rutile GeO$_{2}$ in P4$_{2}$/mnm, gold on the germanium site, charge 0, spin 1/2, about C2h symmetry, nucleus: O with 2 Ge at 1.87 to 1.92 Å and 1 Au at 1.96 Å, 1.96 Å from the atom with the most spin, mean of 2 alike / HSE06 / atomic p spin population ρ$_{p}$ (PAW sphere) 0.010 electrons
zircon-type HfSiO$_{4}$, pair made of fluorine on the oxygen site and a hydrogen interstitial, charge +1, spin 1/2, about C1 symmetry, nucleus: O with 1 Si at 1.64 Å, 1 H at 1.82 Å and 2 Hf at 2.14 to 2.29 Å, 1.82 Å from the atom with the most spin / HSE06 (remark: this charge is never the stable one) / atomic p spin population ρ$_{p}$ (PAW sphere) 0.098 electrons